{"compound": "Co₂W", "space_group": "Fd-3m", "method": "SCAN", "magnetic moment [Bohr magnetons per atom]": 1.3}
{"compound": "GdScSi", "space_group": "I4/mmm", "system": "+3% equibiaxial strain in (001)", "method": "PBEsol", "DOS within ~0.2 eV of EF [states/eV per atom]": 0.904, "spin polarization P close to the Fermi level [%]": 12.48, "highest spin moment of any atom [Bohr magnetons]": 6.979, "strain energy [meV per atom]": 18.06, "avg. in-plane stress (+ = tension) [GPa]": 4.203}
{"compound": "ordered Hg₀.₅Zn₀.₅S₀.₂₅Se₀.₇₅", "space_group": "R3m", "method": "PET-OMAD-S (machine-learned potential)", "formation energy per atom [eV per atom]": -0.4}
{"compound": "AgNi₃SbSn₂", "space_group": "Cm", "system": "at 8 GPa", "method": "r2SCAN", "computed bandgap [eV]": 0.0}